DFT results

the reaction H2O* → OH* + H* on Ir(111) precovered with 2.9 PF3 per nm², 1.03 nm² cell | rev-vdW-DF2 | O-H distance in the transition state (breaking bond): 1.46 Å | magnitude of the transition state's imaginary frequency (rigid slab): 944 cm-1 | net Bader charge on the adsorbate in the transition state: -0.19 e | zero-point correction to the forward barrier: -0.18 eV
the reaction CH3CH2OH* → CH3CH2O* + H* on Rh(111) precovered with 1.9 (EtCp) per nm², 1.57 nm² cell | rev-vdW-DF2 | O-H distance in the transition state (breaking bond): 1.51 Å | magnitude of the transition state's imaginary frequency (rigid slab): 643 cm-1 | net Bader charge on the adsorbate in the transition state: -0.34 e | zero-point correction to the forward barrier: -0.22 eV